Li2Ag2SeS in Pm by PBEsol (remark: doubtful) -> orientationally averaged electronic relative permittivity εr,∞ 7.114, long-wavelength refractive index n∞ averaged over polarisation directions 2.667
RbMgCl3 in Pm-3m, +1% biaxial strain in the (110) plane, other dimensions held by AK13 -> orientationally averaged electronic relative permittivity εr,∞ 2.359, long-wavelength refractive index n∞ averaged over polarisation directions 1.536
Mg3ZnSn2O8 in R-3m by PBEsol (remark: doubtful) -> orientationally averaged electronic relative permittivity εr,∞ 4.301, lattice thermal conductivity (κxx + κyy + κzz)/3 at 300 K 17.51 W/mK, κ_lat ⊥ c at 300 K 18.07 W/mK, c-axis phonon thermal conductivity κph at T = 300 K 16.39 W/mK, directionally averaged lattice thermal conductivity at 300 K without isotope scattering 17.96 W/mK, long-wavelength refractive index n∞ averaged over polarisation directions 2.074
Cs2PdSe2 in Immm by PBEsol (remark: doubtful) -> orientationally averaged electronic relative permittivity εr,∞ 6.685, long-wavelength refractive index n∞ averaged over polarisation directions 2.586